Task: estimate the r2SCAN+rVV10 result for Ba2CuAsP (Cmc21).
Answer: number of electrons in occupied 5p states per Ba atom 6.0, barium 5p band centre (filled states only, Fermi level at zero) -13.16 eV, number of electrons in occupied 3d states per Cu atom 9.7, copper 3d band centre (filled states only, Fermi level at zero) -2.86 eV, number of electrons in occupied 4s states per As atom 1.8 and arsenic 4s band centre (filled states only, Fermi level at zero) -9.63 eV

Task: estimate the r²SCAN result for Ca3C3Te (P-6m2).
Answer: number of electrons in occupied 2p states per C atom 3.6, VBM-referenced center of mass of the occupied C 2p partial DOS -4.19 eV, number of electrons in occupied 5s states per Te atom 1.8, VBM-referenced center of mass of the occupied Te 5s partial DOS -10.51 eV, number of electrons in occupied 5p states per Te atom 5.4 and VBM-referenced center of mass of the occupied Te 5p partial DOS -2.03 eV